Compound  Space group  System  Theory  Remark  Result
Zn-doped AlSb (F-43m, 5.4×10²⁰ cm⁻³, 3.12% of Al sites substituted)  -  periodic array of neutral dopants, at the undoped r2SCAN+rVV10 lattice, no spin-orbit coupling  LAK on r2SCAN geometries  not checked against measurements  E_VBM − EF (pristine host, rigid bands, equal hole concentration) 0.180 eV; g(EF) of the undoped host in the rigid-band model at equal hole concentration 4.5e+21 per eV per cm³
amorphous In-Zn-O with In:Zn = 5:1  -  In atom (with a share of the trapped electrons; neighbours O at 2.10, 2.17 and 2.21 Å; nearest metal In at 2.82 Å; 3.06 Å from the defect) at interstitial H (charge -1; as a hydroxyl; nearest metals In at 2.6 Å, In at 2.8 Å, In at 2.8 Å, In at 2.8 Å and In at 2.8 Å)  r2SCAN meta-GGA  a learned potential made the glass; it may ionize in a larger cell; metals trap two of the electrons, and in HSE06 such forms are almost never as stable as charge +1; includes a lasting rearrangement of the glass  Δns in the atomic sphere relative to the same atom without the defect 0.21
non-crystalline In–Ga–Zn oxide with [In]:[Ga]:[Zn] = 1:4:1  -  Ga atom (with a share of the trapped electrons; neighbours O at 1.86, 1.94 and 2.00 Å; nearest metal Ga at 2.49 Å; 2.25 Å from the defect) at an O vacancy (charge 0; the missing O was bonded to 3 Ga; nearest metals Ga at 2.2 Å, Ga at 2.3 Å, Ga at 2.3 Å, Zn at 2.8 Å and Ga at 3.1 Å)  LAK ΔSCF on r2SCAN geometries  not checked against measurements; a learned potential made the glass; includes a lasting rearrangement of the glass  Ga 2p core-level shift (CLS) from the mean Ga binding energy in the pristine film -0.37 eV
unpassivated (0001) face of hexagonal La₂O₃  -  ordered monolayer of the amine C12H27N (R-NH2 → RNH2*, R = dodecyl), 4.99 molecules per nm², 2 per cell  rev-vdW-DF2  not checked against measurements  energy of reaction per attached molecule starting from the unfunctionalised substrate and the gas (negative if downhill) -1.25 eV; monolayer formation energy per unit area from the uncoated surface and the gas (negative if favourable) -6.2 eV/nm²
chlorinated α-Al2O3(0001), with 5.1 terminal Cl and 5.1 bridging OH per nm²  -  N atom (in C4H12NSi; bonded to 2 C and Si, and to Al of the surface) of the adsorbed product of the step O-H* + SiH2(NEt2)2 → O-SiH2(NEt2)* + HNEt2, coverage 0.73 per nm²  PBEsol ΔSCF on r2SCAN+rVV10 geometries  its lab check passed, but had no case like this; the product may have lower forms  BE(N 1s) relative to E_vac of the surface prior to adsorption (single-line experimental calibration) 405.35 eV
OH-functionalized 4H-SiC(0001) with one group per top-layer Si atom  -  band of the bend of OH bonded to Si (mixed with the rock of CH3 bonded to N; the highest in wavenumber of 4 such; one mode per cell) at the reacting site after the step O-H* + Hf(NMe2)4 → O-Hf(NMe2)3* + HNMe2, 1.0 nm² cell  rev-vdW-DF2  not checked against measurements; an idealized termination; the product may have lower forms  IR intensity per cell from the dynamic dipole normal to the surface 34 km/mol
β-phase Si₃N₄ (0001) surface functionalized with chlorine at 6.0 atoms/nm² and NH at 6.0 groups/nm²  -  etch step (*N)2SiCl2 + HCl(g) → (*N)SiCl3 + *NH (HCl breaking the Si-N back bond; once the site has reacted with 1 HCl; the site also has a dative bond to *NH2), 1.50 nm² cell  r2SCAN+rVV10  other bonds change too; the saddle covers only a later part of the step  change in outward dipole moment per cell from the initial surface to the transition state -0.05 e Å
bare W(110) slab  -  F atom (bonded to 2 W of the surface; one of 2 alike) of the adsorbed product of the step WF5* → WF4* + F* (earlier: WF6 dissociates at its bond to F), coverage 0.88 per nm²  PBEsol ΔSCF on r2SCAN+rVV10 geometries  its lab check passed, but had no case like this; the product may have lower forms  EB(F 1s) (EF = 0, calibrated to one experimental line) 684.58 eV
Si₀.₅Ge₀.₅(100)-(2×1):H (one H per dimer atom)  -  etch step (*GeH)(*Si)2Si(OH) + H2O(g) → (*Si)2Si(OH)2 + *GeH2 (H2O breaking the Si-Ge dimer bond), at the Si that starts bonded to O at 1.66, Si at 2.35, Si at 2.36 and Ge at 2.47 Å, whose 2.47 Å bond breaks, 1.22 nm² cell  r2SCAN+rVV10  not checked against measurements; one random arrangement of the alloy  adsorption energy E_ads before reaction (negative = exothermic) -0.51 eV
rhombohedral LiTaO₃  R3c, No. 161  LiNbO3-type structure, in biaxial tension in (0001), equal strains in the plane, free along its normal  r2SCAN meta-GGA  the structure may change to another form before the highest stress; past the first instability in r2SCAN  Li-O bond length (most elongated bond) under a biaxial strain of 23% 3.204 Å; Li-O bond length (most elongated bond) under a biaxial strain of 23.5% 3.208 Å; Li-O bond length (most elongated bond) under a biaxial strain of 24% 3.196 Å
α-cristobalite SiO2(101) with 4.9 single silanols per nm²  -  band of the Si-O stretch of OH bonded to Si (mixed with the motion of the slab's own bonds; the lower in wavenumber of 2 such; one mode per cell) at the reacting site after the step O-SiMe3* + HfCl4 → O-HfCl3* + SiMe3Cl (earlier: SiMe3(NMe2) binds at O-H and loses NMe2 as HNMe2), 1.6 nm² cell  r2SCAN+rVV10  not checked against measurements; the product may have lower forms  IR intensity per cell from the dynamic dipole normal to the surface 36 km/mol
cubic ordered AlSb₀.₇₅As₀.₂₅  P4̄3m, No. 215  zinc incorporated on the aluminum sublattice, an ordered alloy  r2SCAN+rVV10  -  number of unpaired electrons in the 0 charge state 1; number of unpaired electrons in the -1 charge state 0.0; local magnetic moment on the Zn atom in charge state 0, within its PAW sphere 0.04 Bohr magnetons
β-Ga₂O₃  C2/m, No. 12  complex of iron incorporated on the gallium sublattice and sulfur incorporated on the oxygen sublattice, in its lowest form at each charge  r2SCAN meta-GGA  the supercell may bias an open shell's anisotropy; not checked against measurements  P_min (q = -1, EF at VBM), lowest principal value of the elastic dipole tensor Pij (P > 0 for expansion) 14.2 eV; middle eigenvalue of the elastic dipole tensor, charge state -1, EF at the valence band maximum (positive for lattice expansion) 17.7 eV; maximum eigenvalue of the elastic dipole tensor Pij for q = -1 and EF = E_VBM (positive = expansive) 22.2 eV
SiH3CH3 adsorbed on Co/Si-terminated CoSi(100) precovered with 1.9 (Cp) per nm²  -  1.56 nm² cell  rev-vdW-DF2  it may split as it lands  Bader net charge Q_ads -0.07 e; adsorption-induced work function change -0.03 eV; highest adsorbate normal-mode frequency (harmonic approximation) 3014 cm⁻¹
polar orthorhombic (Pca21) Hf0.5Zr0.5O2 with Ti on 12.5% of the cation sites  -  (111) film at -2% biaxial strain, one quasi-random Hf14Zr14Ti4O64 cell, single domain, axis 1 the long one and 3 along the polarization as counted from fluorite  DFT-LDA  not checked against measurements  C44 89 GPa; C55 102 GPa; C66 142 GPa
amorphous Ga-Zn oxide (Ga:Zn = 5:1)  -  O atom (neighbours Ga at 1.83 Å (which has 4 O), Ga at 1.89 Å (5 O), Ga at 1.93 Å (3 O); 3.0 Å from the defect) at an O vacancy (charge 0; the missing O was bonded to 3 Ga; nearest metals Ga at 1.5 Å, Ga at 1.6 Å, Ga at 2.3 Å, Ga at 3.4 Å and Ga at 3.4 Å), 1 eV broadening, energy scale calibrated to ZnO's measured peak  r2SCAN with a full core hole  not checked against measurements; a learned potential made the glass  absolute height of the 1st of 3 peaks in the oxygen K-edge absorption spectrum 1.18 Mb; maximum cross-section σ_max of O K-edge absorption peak 2 of 3 0.75 Mb; photoabsorption cross-section σ at the 3rd of 3 O K-edge peaks 0.44 Mb
amorphous In-Ga-Zn oxide (In:Ga:Zn = 3:2:1)  -  O atom (bonded to 2 In and 1 Zn; 3.50 Å from the defect) at interstitial H (charge -1; as a hydroxyl; nearest metals Zn at 2.2 Å, Zn at 2.4 Å, Zn at 2.5 Å, In at 3.0 Å and In at 3.1 Å)  r2SCAN meta-GGA  not checked against measurements; a learned potential made the glass; the structure isn't a minimum in HSE06; it may ionize in a larger cell; metals trap two of the electrons, and in HSE06 such forms are almost never as stable as charge +1; without the cell's charged background, about 0.2 eV higher per unit of positive charge; with the core hole its sign may differ  O 1s BE shift (initial state only) vs. mean O BE of the defect-free film -0.34 eV; O 1s binding energy shift without final-state effects, relative to the same atom in the absence of the defect -0.09 eV
surface reaction SiH₄* → SiH₃* + H* on silicon-terminated NiSi₂(111) precovered with 5.2 CH₂CHCH₂/nm²  -  1.15 nm² cell  harmonic transition-state theory on r2SCAN+rVV10//rev-vdW-DF2  the same calculation in rev-vdW-DF2 missed its lab check on clean surfaces' barriers; the layer has a lower arrangement that the search missed; the surface itself rearranges; the search may have missed a lower arrangement of the layer  log10 γ (reaction probability per gas-phase collision with the surface, no blocking by the layer, 300 °C) -12.9
ZnInGaO4  R3m  As on O's site, ordered model, (1 Ga + 3 Zn)-coordinated O site, neutral, 1 unpaired electron, 1e20 defects/cm³, averaged over directions  r2SCAN + T-matrix and Boltzmann transport  this method missed its lab check; leaves out scattering by the defect's spin or reorientation; the real, disordered material conducts heat much less well  phonon thermal conductivity at room temperature with mean free paths limited to 20 nm by boundary scattering 4.38 W m-1 K-1; phonon thermal conductivity at room temperature with mean free paths limited to 100 nm by boundary scattering 6.45 W m-1 K-1; phonon thermal conductivity at room temperature with mean free paths limited to 1000 nm by boundary scattering 9.32 W m-1 K-1
isolated Co adatom on strained Ti(0001) (in-plane εxx = εyy = −3%)  -  -  transition-state theory on RPBE with PBEsol's prefactor  not checked against measurements; probably depends on the cell's size; functionals disagree on its spin; the clean slab's structure differs between functionals  rate constant k_hop(25 °C) per path, easiest direction 6.4e+08 s⁻¹; rate constant k_hop(100 °C) per path, easiest direction 3.4e+09 s⁻¹; rate constant k_hop(250 °C) per path, easiest direction 2.3e+10 s⁻¹; rate constant k_hop(400 °C) per path, easiest direction 6.6e+10 s⁻¹
the reaction Ir(EtCp)(CO)2* → Ir(EtCp)(CO)* + CO* on Ir(111) precovered with 7.4 O per nm²  -  1.61 nm² cell  optB88-vdW//rev-vdW-DF2  the same calculation in rev-vdW-DF2 missed its lab check on clean surfaces' barriers; the saddle has no imaginary mode on a rigid slab  Ea from the adsorbed reactant 0.45 eV; Ea,app (from the gas-phase reactant) -1.46 eV
reaction Mo(cyclo[CCHCHCHCH])* → Mo* + cyclo[CCHCHCHCH]* on Mo/Si-terminated tetragonal MoSi2(110)  -  -  r2SCAN+rVV10//rev-vdW-DF2  this method puts whole depositions too far uphill  ΔE_rxn (species adsorbed separately) 1.53 eV
stepped Ag(100) surface with a single Co adatom at a close-packed step  -  -  transition-state theory on PBEsol with r2SCAN+rVV10's prefactor  the same calculation in r2SCAN+rVV10 missed its lab check on barriers  on-terrace surface-diffusion hopping rate per path at 25 °C 0.20 s⁻¹; on-terrace surface-diffusion hopping rate per path at 100 °C 91 s⁻¹; on-terrace surface-diffusion hopping rate per path at 250 °C 99000 s⁻¹; on-terrace surface-diffusion hopping rate per path at 400 °C 4.8e+06 s⁻¹
SiH₃SiH₂SiH₂ adsorbed on the N(CH₃)₂-precovered Si-terminated NbSi₂(101̄2) surface (3.9 N(CH₃)₂/nm²)  -  1.53 nm² cell  RPBE//rev-vdW-DF2  the same calculation in rev-vdW-DF2 missed its lab check on clean surfaces; the layer rearranges into a higher form than its reference, and a lower one may exist; an adsorbate has partly split; an adsorbed state may be short-lived  formation energy relative to SiH₄(g) and H₂(g) 1.45 eV; weakening of adsorption relative to the clean surface (positive if weaker) 1.88 eV
gas-phase dissociative ionization e⁻ + Hf(NMe2) → Hf + NMe2⁺ (rearranged) + 2 e⁻  -  -  r2SCAN-D4//ωB97X-D3(BJ)  not checked against measurements; an atom's spin-orbit lowering may be too small  thermodynamic threshold (T = 0 K) 9.84 eV
amorphous In-Zn-O with In:Zn = 1:5  -  Zn atom (bonded to 4 O; 2.93 Å from the defect) at interstitial H (charge -1; as a hydroxyl; nearest metals Zn at 2.4 Å, Zn at 2.6 Å, Zn at 2.7 Å, Zn at 2.9 Å and Zn at 3.0 Å)  r2SCAN meta-GGA  such values missed their lab check; a learned potential made the glass; it may ionize in a larger cell; metals trap two of the electrons, and in HSE06 such forms are almost never as stable as charge +1  QCC C_Q for Zn-67 -26.2 MHz; asymmetry parameter of the nuclear quadrupole interaction 0.47
reaction SiH3N(CH3)2* → N(CH3)2* + SiH3* on Si-terminated CoSi2(111) precovered with 3.4 (EtCp) per nm²  -  1.49 nm² cell  optB88-vdW//rev-vdW-DF2  the same calculation in rev-vdW-DF2 missed its lab check on clean surfaces' barriers; the layer has a lower arrangement that the search missed; it binds differently on the clean surface; the clean surface's cell may differ in width; the clean surface's value is doubtful  ΔEa,app (covered − clean), with gas-phase reference states 1.12 eV
one Na atom on free-standing monolayer 1H-WS2 with one S vacancy in the upper face  -  where it lands from above  r2SCAN+rVV10  -  minimum Na–S distance 3.13 Å
gas-phase dissociative ionization e⁻ + MnCp(CO)2(PF3) → MnCp(CO)2 + PF3⁺ + 2 e⁻  -  -  ωB97M-V//ωB97X-D3(BJ)  not checked against measurements; the double hybrid and the other functionals disagree; a ground state's spin is unsure  thermodynamic threshold (T = 0 K) 13.23 eV
the gas-phase ligand exchange Al(CH3)2Cl + Al(N(CH3)2)3 → Al(N(CH3)2)(CH3)2 + Al(N(CH3)2)2Cl  -  -  r2SCAN-D4//ωB97X-D3(BJ)  not checked against measurements  ΔrH(298 K) -7.8 kJ/mol
first intermediate in the aqueous cleavage of the Si-N bond of Si(NH2)2-NH in the ring Si(NH2)2NH(SiH2NH)3 (a cluster model of silicon nitride) by F⁻  -  3 further explicit waters, etchant at 1 mol/L, associative path; at this point: adduct  B3LYP-D4/C-PCM  -  r(Si–N_leaving) 1.742 Å; Si-F bond length (entering group) 2.001 Å; angle between the newly formed bond and the leaving-group bond 82 °
CH₃C(CH₂)NC(CH₃)NCH(CH₂)CH₂(ads) on NiAl(100) with Al termination  -  -  rev-vdW-DF2  this method missed its lab check  ΔE_form with CH₄, NH₃ and H₂ gases as the energy reference 4.48 eV